Calculated properties

1. ZrNbO₄ (R3̄m), -0.75% [112̄0] uniaxial strain: PBEsol density of states N(E) averaged over approximately E_F ± 0.2 eV 0.919 states/eV per atom, strain energy E_s 0.407 meV per atom, uniaxial stress (tension positive) -1.190 GPa
2. orthorhombic NiGe (Pnma), -2.25% uniaxial strain along [100]: PBEsol density of states N(E) averaged over approximately E_F ± 0.2 eV 0.304 states/eV per atom, strain energy E_s 3.434 meV per atom, uniaxial stress (tension positive) -3.261 GPa
3. BaHfO₂ (R3m): PBE (remark: doubtful) density of states N(E) averaged over approximately E_F ± 0.2 eV 0.214 states/eV per atom
4. Bi2RuFeO6 (R3), +1.5% uniaxial strain along [0001]: PBE density of states N(E) averaged over approximately E_F ± 0.2 eV 0.672 states/eV per atom, spin polarisation of the electronic states near the Fermi level 41.85 %, largest atomic spin magnetic moment 3.489 μ_B, strain energy E_s 0.432 meV per atom, uniaxial stress (tension positive) 0.920 GPa
5. Pd (Fm-3m), at 4.5 GPa: revPBE density of states N(E) averaged over approximately E_F ± 0.2 eV 2.133 states/eV per atom, average electron speed at the Fermi level 2.944 10⁵ m/s
6. AgCu₂Sn (Pm), -1.6% [010] uniaxial strain: LDA density of states N(E) averaged over approximately E_F ± 0.2 eV 0.245 states/eV per atom, strain energy E_s 1.003 meV per atom, uniaxial stress (tension positive) -1.534 GPa
7. TaMoS₂Se₂ (P3m1), -4.5% equibiaxial strain in (0001): PBE density of states N(E) averaged over approximately E_F ± 0.2 eV 0.493 states/eV per atom
8. SnSTe, sheet: r²SCAN density of states N(E) averaged over approximately E_F ± 0.2 eV 0.360 states/eV per atom
9. alpha-MnTe (P63/mmc), -3% biaxial strain in the (0001) plane, other dimensions held: LDA (remark: doubtful) density of states N(E) averaged over approximately E_F ± 0.2 eV 0.324 states/eV per atom
10. W4MoN5 (P-6m2), +0.8% biaxial strain in the (0001) plane: PBEsol (remark: doubtful) density of states N(E) averaged over approximately E_F ± 0.2 eV 0.553 states/eV per atom, strain energy E_s 2.231 meV per atom
11. H₂TaNbS₆ (R3): LDA density of states N(E) averaged over approximately E_F ± 0.2 eV 0.246 states/eV per atom
12. FeNiTe2 (P-3m1), -3.6% biaxial strain in the (11-20) plane: PBE density of states N(E) averaged over approximately E_F ± 0.2 eV 0.881 states/eV per atom, average electron speed at the Fermi level 3.219 10⁵ m/s, strain energy E_s 29.22 meV per atom, mean biaxial stress (tension positive) -7.427 GPa